First-principles data

Compound	Symmetry	Method	Energy of formation [eV per atom]
hexagonal cesium lutetium sulfide CsLuS₂	P6₃/mmc	r2SCAN+rVV10	-2.12
orthorhombic La₅CoAu₂ intermetallic	Pbam	r²SCAN	-0.48
monoclinic sodium lithium neptunium oxide Na₃LiNp₂O₆	C2/m	r2SCAN+U	-2.68
tetragonal PdAuZn₂ intermetallic	P4/mmm	r²SCAN	-0.41
monoclinic AuGeP	C2	r²SCAN	-0.15
Ca2La2Mg3	Cmmm	r²SCAN	-0.05
orthorhombic Nb₂WO₇F	Cmmm	r2SCAN+U	-2.75
Ca2Co12As7	P-6	r²SCAN	-0.30